First-principles data

Task: estimate the PET-OMAD-S (machine-learned potential) result for AuCu2In (P4/mmm).
Answer: bulk modulus 119 GPa

Task: estimate the PET-MAD-S 1.6 (machine-learned potential) result for ZrW2N3 (R32).
Answer: softest optical mode frequency at q = 0 (negative if unstable) 141.4 cm^-1

Task: estimate the r2SCAN+SOC result for Zr4PdPt (P4/mmm).
Answer: average DOS within approximately ±0.2 eV of the Fermi level 0.561 states/eV per atom

Q: What does PET-MAD-S 1.6 (machine-learned potential) give for CdBe4Te5 (I-4m2)?
A: The elastic tensor component C44 is 39.55 GPa, the VRH Poisson's ratio is 0.244, the longitudinal sound speed in the polycrystalline material is 4.223 km s⁻¹, the transverse wave speed c_T in a polycrystalline solid is 2.457 km s⁻¹ and the Debye temperature Θ_D from the average sound velocity is 278.1 K.